Computed values

SnO$_{2}$ (I4/m, no. 87) was studied in SevenNet-0+D3(BJ) (machine-learned potential), where its lowest optical phonon at the zone centre (negative if imaginary) equals 73.36 cm⁻¹.

Ni$_{2}$TaB$_{2}$ (I4/mmm, no. 139) was studied in DFT (PBEsol), where its elastic constant C33 equals 540.0 GPa, its elastic constant C44 equals 192.9 GPa, its Drude plasma energy (mean over directions) equals 5.405 eV, its Drude plasma energy (in the basal plane) equals 4.381 eV, its Drude plasma energy (along c) equals 7.018 eV and its resistivity times mean free path, ρλ (mean over directions) equals 8.961 10⁻¹⁶ Ω m².

Within optB86b-vdW, ScCo2In (Fm-3m) is found to have a volume of 14.6 Å³ per atom.

Within DFT (r2SCAN), AuPtRhTi (Pmmm, no. 47) (constrained to the ZrRhPtAu lattice) (remark: doubtful: the average over energy may be far from the value at the Fermi level itself, and can even change the other way) is found to have a density of states within about 0.2 eV of the Fermi level of 0.386 states/eV per atom.

Sr2RuAlO6 (Fm-3m) (+1.5% biaxial strain in the (001) plane) was studied in DFT (PBEsol) (remark: not the ground state; without LO-TO splitting), where its highest zone-center phonon equals 790 cm⁻¹.

Within vdW-DF-cx, Sr2BiSbO6 (R-3) (at 4 GPa) is found to have a theoretical smallest direct gap of 2.909 eV.

Within HSE12, InRhPtSc (F$\bar{4}$3m, no. 216) (remark: without LO-TO splitting) is found to have a highest zone-center phonon of 235 cm⁻¹.

Within hybrid DFT (HSE06), AlGaCaS$_{4}$ (P4/nbm, no. 125) is found to have a theoretical band gap of 3.44 eV.

HfTaNbC2 (Imm2) (+1% biaxial strain in the (001) plane) was studied in DFT (r2SCAN), where its lowest optical phonon at the zone centre (negative if imaginary) equals 118.8 cm⁻¹.

Within DFT (r2SCAN), SnAg$_{4}$Au (C2/m, no. 12) (remark: without LO-TO splitting) is found to have a highest zone-center phonon of 143 cm⁻¹.

Within PET-OMAD-S+D3(BJ) (machine-learned potential), HgAg$_{2}$GeSe$_{3}$Te (Cm, no. 8) (under 1 GPa pressure) is found to have a lowest optical phonon at the zone centre (negative if imaginary) of 19.14 cm⁻¹.

Si2CGe (P-4m2) (-1.5% uniaxial strain along [100], other dimensions held) was studied in SCAN+rVV10, where its density of states within about 0.2 eV of the Fermi level equals 0.059 states/eV per atom.

CuAsTe (Pmn2$_{1}$, no. 31) was studied in SG4, where its theoretical band gap equals 0.00 eV.

ZnNbTi$_{2}$ (I4/mmm, no. 139) was studied in vdW-DF2 (remark: without LO-TO splitting), where its highest zone-center phonon equals 251 cm⁻¹.

Al$_{2}$Fe$_{7}$ (P$\bar{3}$m1, no. 164) (+2.4% (0001) biaxial strain) was studied in DFT (r2SCAN), where its density of states within about 0.2 eV of the Fermi level equals 0.493 states/eV per atom, its spin polarisation near the Fermi level equals -38.96 %, its largest spin moment on one atom equals 2.728 μB, its energy relative to the unstrained cell equals 15.53 meV/atom and its mean in-plane stress, positive in tension equals 8.277 GPa.

Within rVV10, BiBr$_{3}$ (C2/m, no. 12) (remark: without LO-TO splitting) is found to have a highest zone-center phonon of 158 cm⁻¹.